Calculated properties

| Crystal | Symmetry | Case | Theory | Result |
|---|---|---|---|---|
| Mn2LaSi2 | No. 139 | +4.5% uniaxial strain along [110], other dimensions held | MACE-MPA-0 (machine-learned potential) | energy relative to the unstrained cell 17.44 meV/atom; uniaxial stress, positive in tension 6.614 GPa |
| HfV2MoN4 | P2/m | -1.6% biaxial strain in the (001) plane | SevenNet-l3i5 (machine-learned potential) | energy relative to the unstrained cell 7.715 meV/atom; mean in-plane stress, positive in tension -8.447 GPa |
| Hf3ZrSe8 | C2/m | +2% biaxial strain in the (100) plane, other dimensions held | PET-OMat-S+D3(BJ) (machine-learned potential) | energy relative to the unstrained cell 8.525 meV/atom; mean in-plane stress, positive in tension 2.690 GPa |
| NiFeB2 | No. 31 | +1.5% uniaxial strain along [100], other dimensions held | GGA-PBE | energy relative to the unstrained cell 2.118 meV/atom; uniaxial stress, positive in tension 6.253 GPa |